Computed values

pristine W(110), ordered monolayer of the carboxylic acid C13H10O2 (R-COOH → RCOO* + ½ H2, R = biphenyl-4-yl), grafting density 4.72 molecules/nm², 2 per simulation cell; rev-vdW-DF2 (remark: this kind of calculation missed its lab check); monolayer thickness (top atom of the uncoated surface to top atom of the molecules, excluding H): 11.4 Å
pristine Cu(100), ordered monolayer of the sulfonic acid C12H26O3S (R-SO3H → RSO3* + ½ H2, R = dodecyl), grafting density 4.51 molecules/nm², 2 per simulation cell; rev-vdW-DF2 (remark: this kind of calculation missed its lab check); monolayer thickness (top atom of the uncoated surface to top atom of the molecules, excluding H): 15.4 Å
α-Al₂O₃ (surface orientation (0001), no adsorbates), ordered monolayer of the carboxylic acid C13H10O2 (R-COOH → RCOO* + H*, R = biphenyl-4-yl, H* on a surface anion), grafting density 5.11 molecules/nm², 2 per simulation cell; rev-vdW-DF2 (remark: this kind of calculation missed its lab check); monolayer thickness (top atom of the uncoated surface to top atom of the molecules, excluding H): 11.5 Å
pristine (1̄11) facet of monoclinic-phase HfO₂, ordered monolayer of the thiol C11H24S (R-SH → RS* + H*, R = undecyl, H* on a surface anion), grafting density 4.58 molecules/nm², 2 per simulation cell; rev-vdW-DF2 (remark: this kind of calculation missed its lab check; protons moved, so the layer isn't quite the equation's product); monolayer thickness (top atom of the uncoated surface to top atom of the molecules, excluding H): 11.7 Å